DFT results

short-circuited Ir(111)/Hf0.5Zr0.5O2(111)/Ir(111) capacitor with the film in the ferroelectric Pca2_1 phase, 6 cation planes thick, ordered alloy, fcc Ir strained to fit the film, abrupt single-domain model, polarization counted from cubic fluorite, polarized from bottom to top, with one O vacancy in the outermost layer at the bottom interface, one per 45 Å², neutral cell | r2SCAN+rVV10 (remark: not checked against measurements) | distance between the vacant site and its nearest Zr neighbour in the relaxed structure 2.08 angstrom | distance between the vacant site and its nearest O neighbour in the relaxed structure 2.15 angstrom | distance between the vacant site and its nearest Ir neighbour in the relaxed structure 1.71 angstrom | distance between the vacant site and its nearest Hf neighbour in the relaxed structure 2.05 angstrom